First-principles data

| crystal | symmetry | functional | remark | heat of formation [eV atom⁻¹] |
|---|---|---|---|---|
| MgCd3O4 | P-43m, cubic | HSE06 | - | -1.42 |
| Ge7C | Cm, monoclinic | vdW-DF3-opt1 | - | 0.27 |
| CaYIr3Rh | R3m, rhombohedral | HSE06 | - | -0.69 |
| SrAgZn2Ga | Imm2, orthorhombic | WC | - | -0.27 |
| Au5AgSi | P4/mmm | r²SCAN+rVV10 | doubtful: it includes the strain energy of another functional's geometry | -0.03 |
| NbIrPb | F-43m | WC | - | -0.17 |
| Y2ZnAl | Imm2, orthorhombic | PBEsol | - | -0.34 |
| PbGe2 | Imm2, orthorhombic | MACE-MPA-0 (machine-learned potential) | - | 0.19 |
| aluminium niobate | I4_1md, tetragonal | TM | - | -2.87 |
| TaGa2 | P4/mmm, tetragonal | vdW-DF3-opt2 | - | 0.00 |
| MgGa2HfO6 | R3 | MACE-MPA-0 (machine-learned potential) | - | -2.63 |
| K2TlBiI4Br2 | P1, triclinic | PBEsol | - | -1.14 |
| ZrNbMoN3 | P-3m1, trigonal | HSE06 | doubtful: it includes the strain energy of another functional's geometry | -1.00 |
| CdMgSSe | Cm, monoclinic | PBEsol+D3(BJ) | doubtful: it includes the strain energy of another functional's geometry | -0.95 |
| BaPtCu | P-6m2 | rSCAN | doubtful: it includes the strain energy of another functional's geometry | -0.47 |
| Sc3ZnAl2 | P4/mmm | SCAN+rVV10 | - | -0.48 |
| Li2AlRhO4 | P2/m, monoclinic | r²SCAN+D3(BJ)-ATM | doubtful: it includes the strain energy of another functional's geometry | -2.22 |
| Rh4S3OCl4 | P3m1, trigonal | rVV10 | - | -0.69 |
| InAlBP3 | Cm | PET-MAD-S 1.6 (machine-learned potential) | - | -0.32 |
| Y3SbTe2 | Immm, orthorhombic | vdW-DF-cx | doubtful: it includes the strain energy of another functional's geometry | -1.36 |
| BaPt2Zn4 | I4/mmm, tetragonal | PBEsol | - | -0.38 |
| CsNa2P | R3m, rhombohedral | HSE06 | doubtful: it includes the strain energy of another functional's geometry | -0.29 |
| Zr2VN | Immm, orthorhombic | LAK | doubtful: it includes the strain energy of another functional's geometry | -0.84 |
| Hf3SeS4Te | P1, triclinic | rev-vdW-DF2 | - | -1.57 |
| LiCuGa2Se2S2 | C2, monoclinic | PET-OMat-S (machine-learned potential) | - | -0.73 |
| GeIn2Te4 | R3m, rhombohedral | rVV10 | - | -0.20 |
| IrPtCu2Al4 | P3m1, trigonal | r²SCAN | - | -0.66 |
| In6Te3SeS2 | P1, triclinic | SevenNet-l3i5+D3(BJ) (machine-learned potential) | - | -0.40 |
| Sn2GeC5 | P3m1 | r²SCAN | - | 1.13 |
| Pb5C4Ge | I-4m2, tetragonal | MS-B86bl | - | 1.29 |
| BaCdS2 | R-3m | r²SCAN | - | -1.38 |
| hexagonal Pd2Ge | P-62m, hexagonal | AM05 | doubtful: it includes the strain energy of another functional's geometry | -0.55 |